First-principles data

compound	symmetry	system	functional	remark	formation energy from the elements [eV/atom]	observed
trigonal LaYSe$_{3}$	P3m1	-	SCAN	doubtful: it includes the strain energy of another functional's geometry	-2.10	-
alpha-aluminium orthophosphate	-	-	PBE+D3(BJ)	-	-2.59	formation enthalpy = -1733.4 kJ/mol (berlinite, 298.15 K)
tetragonal LiNa$_{2}$SbI$_{6}$	P4/m	-	MS2	doubtful: it includes the strain energy of another functional's geometry	-0.92	-
monoclinic As$_{4}$O$_{4}$SeTe	C2/m	-	MACE-MPA-0 (machine-learned potential)	doubtful: it includes the strain energy of another functional's geometry	-0.59	-
Au2ZnGeS4	I-42m	-	PET-MAD-S 1.6 (machine-learned potential)	-	-0.31	-
hexagonal molybdenum monophosphide	P$\bar{6}$m2	-	WC	-	-0.73	-
Fe2Ni5	C2/m	-	DFT (PBE)	doubtful: it includes the strain energy of another functional's geometry	-0.04	-
Nb$_{3}$Se$_{2}$S$_{4}$	-	2D slab	DFT (PBEsol)	doubtful: it includes the strain energy of another functional's geometry	-1.03	-
orthorhombic RbHgSe	Cmcm	-	WC	-	-0.51	-
GeCdZn2O4	Pm	-	DFT (PBEsol)	-	-1.25	-
trigonal TaNb$_{2}$N$_{3}$	P$\bar{3}$m1	-	DFT (PBEsol)	-	-1.17	-
Mn3CoSi4	R3	-	WC	doubtful: it includes the strain energy of another functional's geometry	-0.55	-
trigonal InGaAlN$_{3}$	P3m1	-	PET-MAD-S 1.6+D3(BJ) (machine-learned potential)	-	-0.76	-
tetragonal Sn$_{5}$OSe$_{4}$	I4/mmm	-	MACE-MPA-0 (machine-learned potential)	-	-0.48	-
tetragonal KTiO$_{3}$	P4mm	-	DFT (PBEsol)	-	-2.30	-
FeOsBi2I2	P2/m	-	DFT (PBEsol)	doubtful	0.20	-
monoclinic PtMoSe$_{2}$Te$_{2}$	Pm	-	r2SCAN+rVV10	-	-0.24	-
TiNbGe2Si2	F222	-	DFT (PBEsol)	-	-0.56	-
orthorhombic WSnSe$_{4}$	Pmn2$_{1}$	-	rev-vdW-DF2	-	-0.28	-
hexagonal MoSeTe	P6$_{3}$mc	-	vdW-DF-cx	-	-0.41	-
orthorhombic Mn$_{2}$HgTe$_{3}$	Imm2	-	DFT (PBE)	not the ground state	-0.11	-
TaNbSb2	Imm2	-	RPBE	doubtful: it includes the strain energy of another functional's geometry	-0.01	-
tetragonal Co$_{2}$HfPt$_{2}$	I4/mmm	-	PET-OMat-S (machine-learned potential)	-	-0.38	-
Ni20Zn2GaB6	Fm-3m	-	DFT (PBE)	-	-0.29	-
trigonal CoAl$_{2}$	P$\bar{3}$m1	spins ferromagnetic	r2SCAN meta-GGA	doubtful	-0.17	-
ScInN2	C2/m	-	PET-OMAD-S (machine-learned potential)	-	-0.94	-
tetragonal BaFe$_{2}$HfO$_{6}$	P4/mmm	-	r2SCAN meta-GGA	doubtful: it includes the strain energy of another functional's geometry	-2.16	-
trigonal NbSSe	P$\bar{3}$m1	-	rev-vdW-DF2	-	-1.05	-
cubic IrCu$_{3}$N	Pm$\bar{3}$m	-	DFT (PBEsol)	-	0.46	-
PbCaZr2O6	P4/mmm	-	DFT (PBE)	doubtful: it includes the strain energy of another functional's geometry	-2.94	-
tetragonal Sr$_{2}$FeSn$_{2}$O$_{7}$	P$\bar{4}$2$_{1}$m	-	PBE+U	-	-2.29	-
hexagonal MgIn$_{2}$GeO$_{6}$	P$\bar{6}$m2	-	r2SCAN meta-GGA	-	-1.94	-